When a K-on-Rb substitution (site 3 of 3) in Rb₂Zr₃OF₁₂ (space group R-3m, No. 166) (sublattice concentration 1/4) is calculated with PBE, the theoretical max. energy gap near EF is 5.739 eV and the theoretical electronic gap between occupied and empty levels is 5.739 eV.